Na2LiTl2Br5 (C2/m) by PET-MAD-S 1.6 (machine-learned potential) => compression modulus 20 GPa
Lu2BiAsO8 (C2), +2.4% biaxial strain in the (001) plane by TASK (remark: doubtful: the cells may differ in a second way, such as a distortion that only some of them made, so their differences needn't come from the stated change) => calculated energy gap 2.34 eV
NiAs-type palladium monotelluride, +1% equibiaxial strain in (0001) by HSE06 => lowest optical phonon frequency at Γ (imaginary shown as negative) 69.21 cm-1
Mg2Zn2S3Se (Pm) by HISS+SOC => calculated minimum vertical band gap 3.825 eV